Calculated properties

- amorphous SiO2 with 4.1 OH per nm², reaction O-H* + Hf(MeCp)2Me2 → O-Hf(MeCp)2Me* + CH4 (Hf(MeCp)2Me2 = dimethylbis(methylcyclopentadienyl)hafnium), 1.45 nm² cell, gas at 10 Pa: transition-state theory on r2SCAN+rVV10 (remark: this method missed its lab check on sticking probabilities; one patch of a glass that a learned potential made; the slab has a lower form) Arrhenius activation energy of the surface reaction starting from the adsorbed state at 250 °C 0.46 eV, log10 of the prefactor of the reaction from the adsorbed state in s⁻¹ at 250 °C 11.1, lg(k/s⁻¹) for the reaction starting from the adsorbed state, 250 °C 6.7, log10 of the back-reaction rate constant in s⁻¹ at 250 °C -10.4, log10 of the reactive sticking coefficient at 250 °C -1.7
- amorphous Si₃N₄ slab with NH₂ and NH densities of 4.3 and 4.3 nm⁻² bearing the N-MoOF₃* species left when MoOF₄ reacts with N-H* and gives off HF, reaction MoOF3* + H2 → MoHOF2* + HF, A = 1.16 nm², P = 10 Pa: transition-state theory on r2SCAN+rVV10 (remark: not checked against measurements; an unconfirmed saddle; its edge-sharing tetrahedra may be unusually reactive; one patch of a glass that a learned potential made; the slab has a lower form; with estimated vibrations) Arrhenius activation energy of the surface reaction starting from the adsorbed state at 250 °C 1.57 eV, log10 of the prefactor of the reaction from the adsorbed state in s⁻¹ at 250 °C 11.9, lg(k/s⁻¹) for the reaction starting from the adsorbed state, 250 °C -3.2, log10 of the back-reaction rate constant in s⁻¹ at 250 °C 7.3, log10 of the reactive sticking coefficient at 250 °C -16.3